Calculated properties

monoclinic Ca2Nb2O7 (calcium pyroniobate) [C2/m, No. 12] / DFT-HSE06 / theoretical minimum direct energy gap: 5.80 eV / theoretical energy gap including spin-orbit interaction: 5.70 eV; vs measured: Ca2Nb2O7 (phase not stated): band gap 4.3 eV (powder)
cubic PtGeSe [P213, No. 198] / DFT-r2SCAN / theoretical minimum direct energy gap: 1.30 eV / theoretical energy gap including spin-orbit interaction: 0.81 eV